cobalt disilicide in Fm-3m, no. 225, freestanding 1.13-nm-thick (110)-oriented thin film, thickness: 6 atomic layers, adsorbate: F (ordered, top side only), coverage: 5 atoms/nm² by PBEsol on rescaled r2SCAN geometries (remark: not checked against measurements) → adsorption energy per F atom (against ½ F2, negative if bound, without zero-point energy) -3.71 eV